Calculated properties

diniobium nitride in P3̄1m, #162, carbon hopping between interstitial positions, C replacing N at rest, the N atom expelled, fastest in-plane direction of (001), 1 bar CH₄ + 1 bar H₂, ideal dilute solution, no compound phase / RPBE + harmonic transition-state theory on rescaled r2SCAN geometries and vibrations (remark: not checked against measurements; the lowest interstitial has a host atom off its site, which may take a high barrier to reach; in the undisturbed crystal it would dissolve less, bind to vacancies more strongly and perhaps move faster; reaching this path from the most stable site may cost more; beyond the dilute limit, so only a formal value) / log10 permeability in atoms/(m·s) at 400 °C: 0.5 / log10 permeability in atoms/(m·s) at 800 °C: 10.8
nickel monosilicide in Pnma, #62, iodine hopping between interstitial positions, kick-out configuration with I in place of Si at the energy minimum, transport along the fastest axis [010], 1 bar I2 atmosphere, hypothetical dilute solution with no compound forming / r2SCAN + harmonic transition-state theory (remark: not checked against measurements; the lowest interstitial has a host atom off its site, which may take a high barrier to reach; the small cell strains the interstitial, raising its energy; the small cell strains the saddle, raising its energy; one saddle of the network is mostly a move of host atoms, with an assumed prefactor) / log10 permeability in atoms/(m·s) at 100 °C: -106.3 / log10 permeability in atoms/(m·s) at 400 °C: -51.3 / log10 permeability in atoms/(m·s) at 800 °C: -25.7
W2C in P-31m, F migration by the interstitial mechanism, in the fastest direction, within the (001) plane, under 1 bar of F2, as if the solution stayed dilute and no compound formed / PBEsol + harmonic transition-state theory on rescaled r2SCAN geometries and vibrations (remark: not checked against measurements; reaching this path from the most stable site may cost more) / log10 permeability in atoms/(m·s) at 100 °C: -2.1 / log10 permeability in atoms/(m·s) at 400 °C: 6.9 / log10 permeability in atoms/(m·s) at 800 °C: 11.1
dinickel silicide in Pnma, #62, boron hopping between interstitial positions, ∥ [010] (fastest axis), P_B₂H₆ = P_H₂ = 1 bar, dilute behavior assumed, formation of compound phases excluded / r2SCAN+rVV10 + harmonic transition-state theory on rescaled r2SCAN geometries and vibrations (remark: not checked against measurements; reaching this path from the most stable site may cost more) / log10 permeability in atoms/(m·s) at 100 °C: -7.2 / log10 permeability in atoms/(m·s) at 400 °C: 8.1 / log10 permeability in atoms/(m·s) at 800 °C: 15.4